Formula; Space group; System; Functional; Remark; Result
Br₄CdZn; I4₁cd; (110)-oriented surface; r2SCAN; perhaps lowered by a distortion; γ_surf 0.17 J m-2
AlAs₂GaGeSi; P3m1; -; r2SCAN+rVV10; -; formation energy -0.32 eV atom⁻¹
LiNi₁₂O₁₃; R3̄; -; r2SCAN; -; "crystal density 6.60 g/cm3; decomposition energy (negative if stable) 12 meV atom⁻¹; atomization energy per atom 4.85 eV atom⁻¹; DOS at E_F 0.58 per eV per atom"
Cl₂F₂K₂Sn; Pnma; -; r2SCAN+rVV10; -; magnetic moment 0.00 μ_B/atom